DFT results

HSE06-D3(BJ)//r2SCAN+rVV10 run on fluorinated α-Al2O3(0001), with 10.2 F per nm², reaction Al(hfac)3* → Al vacancy + Al(hfac)3(g) at a top Al atom (originally bonded to 3 F and 3 O), in a rebuilt form of the surface, 1.37 nm² cell (remark: not checked against measurements; a state may be metastable; crowded by its periodic images; the starting site has a lower form; the surface has many rebuilt forms, and lower ones may exist) finished: desorption energy (E_des) of the etch product = 3.26 eV
transition-state theory on optB88-vdW//r2SCAN+rVV10 (no better than guessing on published processes) run on bare Ru(0001) versus amorphous SiO2 with 4.1 OH per nm², initial uptake of (2,4-dimethylpentadienyl)(ethylcyclopentadienyl)ruthenium after the inhibitor 3-hexyne (100 Pa; a full layer wherever it stays), precursor at 10 Pa (remark: r2SCAN+rVV10 missed its lab check on sticking probabilities; first steps on ideal surfaces, not a film's selectivity; one patch of a glass that a learned potential made; the slab has a lower form; this approach missed its lab check on selectivity; uptake on Ru(0001) is rough; uptake on SiO2 is rough) finished: log10 of the uptake rate ratio of Ru(0001) to SiO2 at 250 °C = -14.7, log10 of the uptake rate ratio of Ru(0001) to SiO2 at 350 °C = -13.3